* few-layer WS2 (N = 6) with AbA BcB CaC BcB CaC AbA stacking, bottom-up stacking notation, uppercase anions: LDA (remark: not checked against measurements) avg. ESP at layer 2 atoms minus avg. ESP at layer 1 atoms (bottom-up numbering) -67.1 mV, avg. ESP at layer 3 atoms minus avg. ESP at layer 2 atoms (bottom-up numbering) -77.9 mV, avg. ESP at layer 4 atoms minus avg. ESP at layer 3 atoms (bottom-up numbering) 76.7 mV, avg. ESP at layer 5 atoms minus avg. ESP at layer 4 atoms (bottom-up numbering) -78.0 mV, avg. ESP at layer 6 atoms minus avg. ESP at layer 5 atoms (bottom-up numbering) -91.3 mV
* 4-layer stack of MoSi2N4 in AbBcBbA BcCaCcB CaAbAaC BcCaCcB stacking, bottom-up stacking notation, uppercase anions: rev-vdW-DF2 with spin-orbit coupling (remark: not checked against measurements) avg. ESP at layer 2 atoms minus avg. ESP at layer 1 atoms (bottom-up numbering) 137.0 mV, avg. ESP at layer 3 atoms minus avg. ESP at layer 2 atoms (bottom-up numbering) 134.0 mV, avg. ESP at layer 4 atoms minus avg. ESP at layer 3 atoms (bottom-up numbering) -133.8 mV
* 5-layer stack of InSe in AbbA CaaC AbbA BccB CaaC stacking, bottom-up stacking notation, uppercase anions: optB86b-vdW (remark: not checked against measurements) avg. ESP at layer 2 atoms minus avg. ESP at layer 1 atoms (bottom-up numbering) 31.3 mV, avg. ESP at layer 3 atoms minus avg. ESP at layer 2 atoms (bottom-up numbering) -6.5 mV, avg. ESP at layer 4 atoms minus avg. ESP at layer 3 atoms (bottom-up numbering) -9.1 mV, avg. ESP at layer 5 atoms minus avg. ESP at layer 4 atoms (bottom-up numbering) -27.7 mV
* 6-layer AbACaCAbABcBCaCAbA WSe2, bottom-up stacking notation, uppercase anions: rev-vdW-DF2 with spin-orbit coupling (remark: not checked against measurements) avg. ESP at layer 2 atoms minus avg. ESP at layer 1 atoms (bottom-up numbering) 60.0 mV, avg. ESP at layer 3 atoms minus avg. ESP at layer 2 atoms (bottom-up numbering) -51.5 mV, avg. ESP at layer 4 atoms minus avg. ESP at layer 3 atoms (bottom-up numbering) -53.0 mV, avg. ESP at layer 5 atoms minus avg. ESP at layer 4 atoms (bottom-up numbering) -53.2 mV, avg. ESP at layer 6 atoms minus avg. ESP at layer 5 atoms (bottom-up numbering) -61.5 mV
* 6-layer stack of BN in Ab Bc Ca Bc Ca Ab stacking, bottom-up stacking notation, uppercase anions: rev-vdW-DF2 with spin-orbit coupling (remark: not checked against measurements) avg. ESP at layer 2 atoms minus avg. ESP at layer 1 atoms (bottom-up numbering) 163.1 mV, avg. ESP at layer 3 atoms minus avg. ESP at layer 2 atoms (bottom-up numbering) 137.3 mV, avg. ESP at layer 4 atoms minus avg. ESP at layer 3 atoms (bottom-up numbering) -130.8 mV, avg. ESP at layer 5 atoms minus avg. ESP at layer 4 atoms (bottom-up numbering) 134.7 mV, avg. ESP at layer 6 atoms minus avg. ESP at layer 5 atoms (bottom-up numbering) 107.9 mV